Calculated properties

| Formula | Space group | System | Theory | Remark | Result |
|---|---|---|---|---|---|
| Pd5 Pt1 | P4/mmm | - | HISS | without LO-TO splitting | ω_max(Γ) 219 cm⁻¹ |
| Co2 P2 Y1 | I4/mmm | (100) biaxial strain, ε = -0.8% | SevenNet-l3i5 (machine-learned potential) | - | volume 14 A^3/atom |
| Zn3Se2S | Cmc21 | - | Stillinger-Weber (force field) | - | formation energy referenced to the P63mc phases of ZnS and ZnSe 4.722 meV/atom |
| fluorite-type PtSn₂ | - | - | r²SCAN+rVV10 | - | density of electronic states g(E) within roughly 0.2 eV on either side of the Fermi level 0.312 states/eV per atom; avg. Fermi velocity vF 9.292 10⁵ m/s |
| Mo1 Nb2 Pd1 | P4/mmm | - | revTPSS | - | enthalpy of formation -0.2 eV per atom |
| F6 Pt1 Rb1 | R3̄m | - | SevenNet-l3i5 (machine-learned potential) | - | wavenumber of the lowest-lying optical phonon at the Brillouin zone centre (negative if imaginary) -34.05 cm⁻¹ |
| CaZn2TeO6 | R3 | - | GAM | doubtful | directionally averaged hole effective mass (harmonic mean) 3.742 m₀ |
| Hg1 Mg2 O6 Zn3 | P3m1 | - | HSE06 | - | electron effective mass 0.35 m₀ |